{"compound": "single Ca impurity in carbon-doped silicon oxide (SiCOH) with 25% CH₂ bridging", "system": "q = +2 e, averaged over the simulation cells", "method": "r2SCAN", "remark": "not checked against measurements; the glass is a bond-switching model", "Em (10 Å, from lowest-energy site) [eV]": 1.54}
{"compound": "interstitial Mg in organosilicate glass (SiCOH) with a CH3/Si ratio of 2/3", "system": "q = +2 e, averaged over the simulation cells", "method": "DD-PBE0 on r2SCAN geometries", "remark": "not checked against measurements; the glass is a bond-switching model; a saddle is unconfirmed", "Em (10 Å, from lowest-energy site) [eV]": 2.09}